Computed values

ZnBeSe2 (Pmc21), (010) surface | r2SCAN | surface energy σ 0.40 J m-2
Co$_3$Nb$_2$Ge (P6$_3$/mmc), (10$\bar{1}$2) surface | r2SCAN | surface energy σ 2.47 J m-2
NiFeB$_2$ (Amm2) | r2SCAN | net spin moment 0.00 μB per atom
ZrInCuSe$_2$S (Pnma) | r2SCAN+rVV10 | lowest energy change on exchanging the positions of two dissimilar atoms 1.69 eV
ZnCd$_3$Te$_4$ (P3m1), H interstitial | the study of a defect in HSE06 (with r2SCAN+rVV10's lattice and size correction) | donor level below the CBM (HSE06) 0.66 eV | defect acceptor charge transition level (CTL) relative to E$_V$ from the HSE06 hybrid functional 0.97 eV | HSE06-calculated depth ΔE of the deepest defect level from the closer of E$_c$ and E$_v$ 0.66 eV | formation energy of interstitial H⁺ at the valence band maximum (HSE06, relative to H$_2$ gas) 1.16 eV
SnCs$_2$Se$_3$ (C2/m), (11$\bar{1}$) surface | r2SCAN+rVV10 | ionisation energy 4.63 eV
uranium(IV) phosphite (U(HPO$_3$)$_2$) (P$\bar{3}$m1) | HSE06 | calculated min. direct gap 3.35 eV
CaIr2Be2 (C2/m) | r2SCAN | volumetric mass density 10.01 g cm⁻³ | energy of cohesion 5.20 eV per atom | D(E$_F$) 0.671 per eV per atom
ReCo8 (I4/mmm), (100) surface | r2SCAN | electron work function 4.48 eV
BiAsO4 (P21/c) | r2SCAN+rVV10 | volumetric mass density 7.26 g cm⁻³ | energy above the lowest-energy combination of other phases 10 meV per atom | energy of cohesion 4.33 eV per atom [experimental value: density = 7.14 g/cm³ (monoclinic, 298 K)]
nordenskiöldine (CaSnB$_2$O$_6$) | r2SCAN | bulk modulus B 129 GPa
LiCu3HfTeS3 (R3m) | HSE06 | average volume per atom 21.2 Å³/atom
RbOsP$_2$O$_8$ (C2/m) | HSE06 | calculated electronic band gap 2.46 eV
Ta$_2$Sb (P4/nmm) | r2SCAN | volumetric mass density 12.40 g cm⁻³ | energy above the lowest-energy combination of other phases 63 meV per atom | energy of cohesion 6.27 eV per atom | D(E$_F$) 0.37 per eV per atom
TlZr4Te5 (P-6m2) | r2SCAN | bulk modulus B 66 GPa
Ir$_{16}$CuSr$_7$O$_{48}$ (P31m) | r2SCAN | shear modulus G 37 GPa | modulus of elasticity 99 GPa